First-principles data

Crystal; Space group; System; Theory; Result; experiment
TlPb2BiTe4; Cmmm; -; r²SCAN+rVV10; "minimum optical vibrational frequency 25 cm-1; highest optical phonon frequency for q → 0 including the nonanalytic term 125 cm-1"; -
Mg3Pt3SnSb2; Imm2; -; r2SCAN meta-GGA; "crystal density 9.07 g/cc; signed distance to the hull of all other phases (positive above) 2 meV atom⁻¹; cohesion energy 4.16 eV per atom; electronic density of states at the Fermi level N(E_F) 0.40 per eV per atom"; -
As2S2Te; P21/c, #14; -; r2SCAN meta-GGA; optical dielectric constant 9.25; -
ScAlO3 (scandium aluminate); R3m, #160; -; DD-r²SCANH; offset of the lowest direct gap above the band gap computed with DD-r²SCANH 0.43 eV; -
Cs2TiF6 (cesium hexafluorotitanate); Fm-3m, #225; -; HSE06 hybrid DFT; calculated band-gap energy 7.3 eV; -
ScAl3O6; Cm; -; HSE06 hybrid DFT; calculated smallest valence-to-conduction band separation at the same k-point 6.37 eV; -
RbOH·H2O; Cmc21, #36; -; rev-vdW-DF2; total magnetic moment per atom 0.0 μB per atom; -
Ge4PbSe5; R3m, #160; -; r²SCAN+rVV10; calculated band-gap energy 0.5 eV; -
Mg2PtSi; P63/mmc, #194; element: Pt; r2SCAN meta-GGA; average screening contribution to the Pt 4f7/2 shift 0.80 eV; -
Bi4I2NaSr3; I4/mmm, #139; -; rev-vdW-DF2; ΔH_f -0.9 eV per atom; -
PbSnTe2; R-3m, #166; -; r²SCAN+rVV10; cell volume per atom 33 Å³/atom; -
NaNbBr2Cl6; P-1; gap: HSE06, wavelength: 633, thickness: 500; r²SCAN with independent particles and HSE06's gap, at long wavelengths; "independent-particle refractive index in the long-wavelength limit 2.06; Δn(ω→0) in the IPA 0.421"; -
chalcopyrite ZnSiAs2; I-42d; carriers: holes; a calculation of masses (PBEsol's bands fitted to HSE06's, with spin-orbit coupling); "assured valence-band Fermi surface complexity factor N_v*K* from HSE06 0.9; smallest HSE06-calculated vertical energy distance from the hole band to the next band near the VB edge 0.06 eV"; -
CdO; P42/mnm; -; a calculation of effective masses (r²SCAN on HSE06's structure, without spin-orbit coupling); minimum energy separation to the next conduction band for states near the CBM 4.18 eV; -
HfSiSe (hafnium silicon selenide); P4/nmm, #129; -; rev-vdW-DF2; "crystal density 8.77 g/cc; signed distance to the hull of all other phases (positive above) -77 meV atom⁻¹; electronic density of states at the Fermi level N(E_F) 0.12 per eV per atom"; density 8.65 g/cm³ (tetragonal, X-ray density)
Ge3LuO9Rb3; Cmcm, #63; -; r2SCAN meta-GGA; ΔH_f -2.2 eV per atom; -